Calculated properties

## B2 CoFe (space group Pm-3m), -3% biaxial strain parallel to (001)
DFT (PBEsol) results
ρ: 8.879 g/cm^3
average nearest-neighbor distance ⟨d_NN⟩: 2.410 Å
shortest center-to-vertex distance in the Fe coordination polyhedron: 2.410 Å
longest center-to-vertex distance in the Fe coordination polyhedron: 2.410 Å
strain along the (001) plane normal: 4.042 %
measured: unstrained CoFe (wairauite, Pm-3m): density = 8.23 g/cm³ (calculated from X-ray cell)

## Hf2ZrSiO8 (space group Amm2)
DFT (PBEsol) results
formation enthalpy: -3.2 eV atom⁻¹

## Fe2CoPd (space group P4/mmm)
DFT (PBE) results
lowest Γ-point phonon frequency excluding acoustic modes (imaginary reported as negative): 113.5 cm-1

## 2H-BaMnO3 (space group P6_3/mmc)
LDA+U results
remark: not the ground state
magnetic moment per atom: 0.6 μ_B/atom

## Ti3PtSi4 (space group P21/m), +1.2% uniaxial strain along [100]
DFT (PBE) results
unit-cell edge length a: 6.794 Å
b lattice parameter: 3.687 Å
cell parameter along the c axis: 9.619 Å
ρ: 6.220 g/cm^3
average nearest-neighbor distance ⟨d_NN⟩: 2.487 Å
shortest center-to-vertex distance in the Ti coordination polyhedron: 2.504 Å

## Zr2TiNiSi4 (space group Pm), -3% biaxial strain in the (010) plane
DFT (PBEsol) results
density of states within about 0.2 eV of the Fermi energy: 0.527 states/eV per atom
strain-induced change in total energy: 20.03 meV atom⁻¹
mean in-plane normal stress in the tension-positive convention: -6.621 GPa

## NbSSe, two-dimensional crystal, uniaxially strained in-plane by +4.5%, normal to a shortest lattice vector, remaining dimensions unchanged
DFT-LDA results
remark: doubtful
workfunction: 6.0 eV

## ordered Ge0.5Si0.5C (space group R3m), pressure: 1 GPa
PBE+D3(BJ) results
theoretical band gap E_g: 1.0 eV

## TaSiC2 (space group P6_3mc), under uniaxial strain of +1.5% in the [1-100] direction
MACE-MPA-0 (machine-learned potential) results
strain-induced change in total energy: 1.620 meV atom⁻¹
uniaxial stress (tension positive): 2.753 GPa

## ordered Cd0.5Zn0.5Te (space group R3m)
Stillinger-Weber (force field) results
remark: without LO-TO splitting
top zone-centre optical mode: 265 cm-1

## WCr3O8 (space group Pm), -1.5% biaxial strain parallel to (001)
MACE-MPA-0 (machine-learned potential) results
mean atomic volume: 11 A^3/atom

## pyrite-type PtSb2 (space group Pa-3)
DFT (PBEsol) results
ν_H: 0.281
polycrystalline longitudinal sound velocity: 4.354 km s⁻¹
transverse sound velocity v_t of the polycrystalline aggregate: 2.402 km s⁻¹
Debye temperature derived from elastic moduli: 282.4 K
measured: Debye temperature = 330 K (pyrite, single crystal, 0 K, calorimetric, approximate)

## ordered Mg0.5Zn0.5O (space group P3m1), +1.6% biaxial strain parallel to (0001)
PET-MAD-S 1.6 (machine-learned potential) results
mean atomic volume: 12 A^3/atom

## Nb3Te5Se (space group Cm)
PET-OMat-S (machine-learned potential) results
lowest Γ-point phonon frequency excluding acoustic modes (imaginary reported as negative): 68.07 cm-1

## LaYAl2O6 (space group R32), -0.8% biaxial strain parallel to (0001)
HSE06@PBE results
theoretical band gap E_g: 6.6 eV

## ZrSn2S6 (space group P-3m1)
PBE+rVV10L results
hole effective mass m_h* harmonically averaged over directions: 0.880 m₀